Simulation summary

1. F on O's site in amorphous In-Ga-Zn oxide (In:Ga:Zn = 1:3:2), at an O site originally bonded to Ga at 1.87 Å, Ga at 1.87 Å, Ga at 1.88 Å: DFT-r2SCAN (remark: a learned potential made the glass; not checked against measurements; one site in one model) reaction energy of filling the O vacancy (negative if favourable) (from ½F2, charge 0 when empty and +1 when filled, Fermi level at the conduction band minimum) -4.35 eV, reaction energy of filling the O vacancy (negative if favourable) (from ½F2, charge +2 when empty and +1 when filled, Fermi level at the conduction band minimum) -5.13 eV
2. indium gallium zinc oxide (InGaZnO4) in No. 10, N–Si defect pair (N_O–Si_Ga), ordered cation distribution, stable (not metastable) configuration for each charge state: DFT-HSE06 (remark: not checked against measurements) lowest principal value of the elastic dipole (positive if it expands the crystal) (charge +2, Fermi level at the valence band top) -3.2 eV, middle principal value of the elastic dipole (positive if it expands the crystal) (charge +2, Fermi level at the valence band top) 3.0 eV, highest principal value of the elastic dipole (positive if it expands the crystal) (charge +2, Fermi level at the valence band top) 11.2 eV